First-principles data

According to PBEsol, Sn substituting for Ta (site 2 of 2) in NaLiTa2O6 in R3 (1 in 8) (remark: doubtful) has a substitutional energy of 6.7 eV.

According to r2SCAN, PbS₂Sn in P4/mmm has a modulus of rigidity (Hill average) of 31.82 GPa, a modulus of elasticity (Hill average) of 80.76 GPa, a mixing energy relative to PbS and SnS in the Fm3̄m structure of 8.238 meV/atom, a polycrystalline Poisson's ratio ν (Hill average) of 0.269, an isotropic aggregate V_P of 3.996 km/s and a speed of sound (shear waves, polycrystal) of 2.246 km/s.

According to HSE06@PBE, a (112̄0)-oriented AlAsIn₂P₂ surface in P3m1 (6.2 Å thick layer) has a theoretical E_g (direct) of 1.483 eV.

At the r2SCAN level, a (1 0 0)-oriented BiSbSe₃ surface in Pnma (17.4 Å thick layer) (remark: doubtful: it includes the strain energy of another functional's geometry) shows a surface energy per unit area of 0.1 J m-2.